With r2SCAN meta-GGA, we obtain for an additional atom of platinum in hexagonal TiB2 (#191) (having taken the site of one B, which it pushed off) a partial charge on platinum from Bader analysis of -1.65 e, a local magnetic moment on Pt of 0 μB, a defect relaxation volume of 26.7 Å³, a shortest Pt-B interatomic distance of 1.98 Å and a shortest Pt-Ti interatomic distance of 2.49 Å.
Calculations on a surface Pt atom (bonded to 9 Pt, and to Cl of the adsorbate; level with the adsorbate-free surface's top heavy atom; one of 4 alike) beside the adsorbed product of the step SiH2Cl2 → SiH2Cl* + Cl* on adsorbate-free Pt (111) facet (coverage 0.94 per nm²) with r2SCAN on r2SCAN+rVV10 geometries (remark: the program warned about the relaxation's electronic state; the product may have lower forms) yield a ground-state q_Bader(Pt) of 0.05 e, a Bader charge of Pt with the core hole (hole charge included) of 0.10 e and a spread of the Pt 4f7/2 initial-state shifts across like atoms (highest minus lowest) of 0.07 eV.
With r2SCAN meta-GGA, we obtain for a platinum-on-silicon substitution in orthorhombic RhSi (#62) a partial charge on platinum from Bader analysis of -0.88 e, a local magnetic moment on Pt of 0 μB, a defect relaxation volume of 6.0 Å³, a shortest Pt-Si interatomic distance of 2.41 Å and a shortest Pt-Rh interatomic distance of 2.62 Å.
Calculations on a platinum-on-tungsten substitution in hexagonal WC (#187) with r2SCAN meta-GGA yield a partial charge on platinum from Bader analysis of 0.04 e, a local magnetic moment on Pt of 0 μB, a defect relaxation volume of 0.8 Å³, a shortest Pt-C interatomic distance of 2.28 Å and a shortest Pt-W interatomic distance of 2.83 Å.